Compound  Space group  Case  Method  Computed band gap [eV]  measured
Nb2GaC  R-3m  (11-20) surface, 6.2 Å film  r²SCAN+D3(BJ)-ATM  0.0  -
(100) Cu4Pd4Pt surface  I4/mmm, No. 139  8.0 Å thick film  r²SCAN+SOC  0.0  -
(010) AlV3 surface  Cmmm, No. 65  4.2 Å thick film  HSE  0.0  bulk AlV3 (phase not stated): band gap 0 eV (a metal, no gap)
ordered IrI2.5Br0.5  Cm, No. 8  -  RS-DDH+SOC  2.2  -
GaVHf  -  thin (100)-oriented layer, thickness ≈ 9 Å, indices referred to the ordered cell, Al substituted for the outermost Ga  HSE12s  0.0  -
(101) Rh3V2Mg surface  P4/mmm, No. 123  10.9 Å thick film  HSE  0.0  -
(11-20) AgTi3Te6 surface  R-3, No. 148  13.1 Å thick film  HSEsol  0.0  -
chlorothiodithiazyl chloride  P21, No. 4  two-dimensional crystal, 3 ML  HSE03  2.2  -
Ca5Ag4Zn  P4/mmm  (101) surface, 14.3 Å film  HSE  0.0  -
(100) Au7Pd4 surface  P-1, No. 2  9.6 Å thick film  r²SCAN  0.0  -
Au7Ag6  R-3m  -  GGA-PBEsol  0.0  -
ordered Ba0.5Ca0.5Pb2  Pnma, No. 62  -  HISS  0.0  -
(110) AgCa5 surface  P4/mmm, No. 123  5.3 Å thick film  DFT-LDA  0.0  -
Rh2NiZn3  P-3m1  (10-10) surface, 3.6 Å film  HSE12s  0.0  -
(10-10) Cu2LaMg surface  P63/mmc, No. 194  4.0 Å thick film  HSE03  0.0  -
(11-20) LaRbSe2 surface  R-3m, No. 166  17.6 Å thick film  HSEsol  2.7  -